DFT results

r2SCAN+rVV10 run on Cr3C (001) on a V2O5 (001) substrate (remark: this method failed a lab check: work of separation) finished: work of separation (WoS) = 3.62 J/m^2
dielectric-dependent PBE0 run on a-Nb0.9Si0.1O2.45/GaN stack (remark: a learned potential made the glass) finished: calculated energy gap of the insulator = 5.219 eV
a dielectric-dependent hybrid+SOC run on KNbO3/Ba0.5Pb0.5TiO3 on KNbO3(001) (remark: this method failed a lab check: barrier for electrons) finished: conduction band offset ΔEc (positive if lower in KNbO3) = 0.381 eV
r²SCAN run on interstitial Cu at the C54-TiSi2(111)/Si(001) interface, 1.12×10¹⁴ per cm² (remark: another sort of site lies lower; an idealized interface; this method failed its lab check) finished: interstitial energy in the silicon interior with respect to the main interface site = 1.68 eV, interstitial site energy at the interface, referenced to the main interface site = 0.00 eV, energy on the substitutional site in the first atomic layer of Si relative to the main interface site = -0.36 eV, energy change on moving the impurity from the main interface site to a substitutional Ti site in the second atomic plane of C54-TiSi2 = -0.47 eV, segregation-profile energy at the Si site in the bulk-like region of C54-TiSi2, zero at the main interface site = 1.37 eV, E(interstitial, bulk C54-TiSi2) − E(main interface site) = 1.71 eV